First-principles data

compound  space group  system  method  remark  result
wurtzite GaN  P63mc  Sc on Ga's site next to a vacancy of N, net spin 0 μB at charge +3 and 1 μB at charge +2, in a metastable form at charge +3  HISS + one-dimensional multiphonon theory with HSE06 coupling  the pair isn't bound at some charges; the repulsion is overstated; such values missed their lab check badly, and real capture can be far faster  direct multiphonon hole capture cross-section at 300 K, charge state +2 3.1e-19 cm²
diamond cubic silicon  -  substitutional Ta impurity (TaSi), spin-polarized, total moment 1 μB at charge state 0 and 2 μB at charge state -1  r2SCAN + one-dimensional multiphonon theory with HSE06 coupling  other routes probably dominate; such values missed their lab check badly, and real capture can be far faster  direct NMP electron capture cross section, 300 K, charge state 0 3.7e-19 cm²